compound & space group & case & functional & remark & result \\
\hline
ScAu4As2 & P42/mnm & on the lattice of ScCu4As2 & DFT-LDA & - & theoretical band gap 0.00 eV \\
Ag₅Te₂Se & No. 15 & - & DFT-LDA & doubtful: the average over energy may be far from the value at the Fermi level itself, and can even change the other way & density of states within about 0.4 eV of the Fermi level 0.368 states/eV per atom \\
Sr₂RhFeSn₂ & No. 115 & - & DFT (PBEsol) & not the ground state & volume 25.3 Å³ per atom \\
Cr4WC4N & R-3m & - & DFT (PBEsol) & - & magnetic moment 0.43 μB per atom \\